Computed values

clean Si(111)-2×2 with adatoms, band of the bend of SiH bonded to four Si (2 modes per cell) at the reacting site after the step SiH4(g) → SiH3* + H* (at an adatom and the nearest rest atom (bare Si and bare Si)), A_cell = 1.5 nm² / DFT-PBEsol (remark: not checked against measurements; the product may have lower forms) / per-cell infrared absorption intensity for light polarized normal to the surface: 0.0 km/mol